DFT results

germylpotassium (Cm, no. 8)
functional: HSE
calculated minimum direct band gap: 3.64 eV